- orthorhombic InB7N8 (Cmm2, orthorhombic), at 2 gigapascals: rev-vdW-DF2 longest distance from In to its first shell of neighbours 1.889 Å, change in volume -4.617 %
- InBPAs (R3m): DFT (PBEsol) density of states within about 0.2 eV of the Fermi level 0.297 states/eV per atom, mean Fermi velocity 7.341 10⁵ m/s
- B1 erbium antimonide: DFT (r2SCAN) (remark: without LO-TO splitting) highest zone-center phonon frequency 141 cm⁻¹
- orthorhombic Ni2VSi (Pmm2, orthorhombic): PW91 density of states within about 0.2 eV of the Fermi level 0.748 states/eV per atom, mean Fermi velocity 2.598 10⁵ m/s
- orthorhombic AuSn8Sb (C222, orthorhombic), +2.25% (001) biaxial strain: PET-OMAD-S (machine-learned potential) volume 27.0 Å³ per atom
- SnSe2, sheet, +2% biaxial strain in its plane: HSE06@PBE calculated band gap 1.46 eV
- monoclinic ordered ZnTe0.75S0.25 (Cm, monoclinic), ordered P1 structure with 46% unlike-atom pairs: DFT (PBEsol) volume 25.4 Å³ per atom
- rhombohedral NaLiClBr (R3m, rhombohedral), under uniaxial strain of -2.25% in the [0001] direction, other dimensions fixed: GW (G0W0 from PBE) calculated band gap 7.14 eV
- orthorhombic LiLaPbP2 (Pmmm, orthorhombic), -0.75% (001) biaxial strain: vdW-DF-cx density of states within about 0.2 eV of the Fermi level 0.287 states/eV per atom, mean in-plane stress, positive in tension -1.174 GPa
- GeSi2 (C2/c), -3.6% biaxial strain in the (001) plane: PET-OMAD-S (machine-learned potential) energy relative to the unstrained cell 33.26 meV/atom, mean in-plane stress, positive in tension -7.477 GPa
- tetragonal PbSnSeTe (P4/mmm, tetragonal), +2% axial strain in the [110] direction: PET-MAD-S 1.6 (machine-learned potential) energy relative to the unstrained cell 3.786 meV/atom, uniaxial stress, positive in tension 1.888 GPa
- monoclinic Fe2CoPd2Ni3 (C2/m, monoclinic), +1.6% (010) biaxial strain: DFT (PBE) density of states within about 0.2 eV of the Fermi level 0.716 states/eV per atom, spin polarisation near the Fermi level -60.79 %, largest spin moment on one atom 2.976 μB
- hexagonal TiS (titanium monosulfide) (P63/mmc, hexagonal), +3% axial strain in the [11-20] direction: DFT (PBEsol) (remark: doubtful: the average over energy may be far from the value at the Fermi level itself, and can even change the other way) density of states within about 0.2 eV of the Fermi level 0.563 states/eV per atom
- B2 CuPd (Pm-3m, cubic), +2% (001) biaxial strain: SevenNet-0 (machine-learned potential) energy relative to the unstrained cell 0.348 meV/atom, mean in-plane stress, positive in tension 0.274 GPa
- tetragonal CdSnO2 (P4/nmm, tetragonal): DFT-LDA calculated band gap 0.91 eV
- rhombohedral ordered AlP0.875Sb0.125 (R3m, rhombohedral): MACE-MPA-0 (machine-learned potential) volume 21.6 Å³ per atom
- orthorhombic RuWO5 (Amm2, orthorhombic), [010], [001] shear strain component = +2.25%: DFT (PBEsol) calculated band gap 0.00 eV
- tetragonal BaSrTi2O6 (BST50) (P4/mmm, tetragonal), -1.6% axial strain in the [110] direction: DFT (PBEsol) lattice constant a 3.912 Å, lattice constant c 7.903 Å, density 5.721 g/cm³, mean distance to the nearest neighbour 2.112 Å, shortest distance from O to its first shell of neighbours 1.936 Å, longest distance from O to its first shell of neighbours 2.015 Å
- cubic Ti4CoIr3Sb4 (P-43m, cubic): DFT-LDA volume 17.9 Å³ per atom
- tetragonal Th2Au (I4/mcm, tetragonal): MACE-MPA-0 (machine-learned potential) (remark: without LO-TO splitting) highest zone-center phonon frequency 114 cm⁻¹
- Ruddlesden-Popper Ba2SnO4 (I4/mmm), -3.6% biaxial strain in the (001) plane: CHGNet 0.3.0+D3(BJ) (machine-learned potential) lowest optical phonon at the zone centre (negative if imaginary) 62.49 cm⁻¹
- InGaNSb (P3m1): DFT (PBE) (remark: without LO-TO splitting) highest zone-center phonon frequency 505 cm⁻¹
- orthorhombic Ge2N2O (Cmc21, orthorhombic): DFT (PBE) calculated smallest direct gap 2.709 eV
- orthorhombic SrPbZr2O6 (Pmm2, orthorhombic): DFT (PBEsol) calculated smallest direct gap 3.298 eV